Calculated properties

amorphous ZrO2 on amorphous Al2O3, Zr atom (bonded to 6 O at 1.94 to 2.49 Å; 2.6 Å from the defect's centre; 0.5 Å into the amorphous ZrO2 from the interface) at an O vacancy (charge +2; 2.0 Å into the amorphous Al2O3 from the interface) in a stack | r2SCAN ΔSCF on HSE06 geometries (remark: atoms' shifts narrowly missed their lab check; one small model of the interface; includes a wider rearrangement of the stack) | XPS binding-energy shift of Zr 3d from the same atom's defect-free value 0.41 eV
bilayer of a-Hf0.5Zr0.5O2 on top of a-SiO2, Zr atom (bonded to 6 O at 2.01 to 2.47 Å; 4.5 Å from the defect's centre; 6.1 Å into the amorphous Hf0.5Zr0.5O2 from the interface) at interstitial H (charge -1; 3.0 Å into the amorphous Hf0.5Zr0.5O2 from the interface) in a stack | HSE06 ΔSCF (remark: atoms' shifts narrowly missed their lab check; one small model of the interface) | ΔEB(Zr 3d) referenced to the average line position inside the a-Hf0.5Zr0.5O2 layer without the defect 0.13 eV
monoclinic ZrO2 in P21/c, Hf on Zr's site next to a vacancy of O, charge 0, on the O site with 4 Zr at 2.15 to 2.27 Å, atom: Zr with 6 O at 2.05 to 2.26 Å, 2.2 Å from the defect | PBEsol ΔSCF on r2SCAN geometries (remark: such values missed their lab check, which had only other elements) | Zr 3d XPS chemical shift relative to the defect-free host -0.85 eV